Calculated properties

formula	space group	system	theory	share of Be s at the bottom of a free layer's empty states [%]	share of Be p at the bottom of a free layer's empty states [%]	share of Cl s at the bottom of a free layer's empty states [%]	share of Cl p at the bottom of a free layer's empty states [%]	share of H s at the bottom of a free layer's empty states [%]
BeHCl	C2221	orbitals: Be Cl H	r2SCAN+rVV10	10	68	12	3	1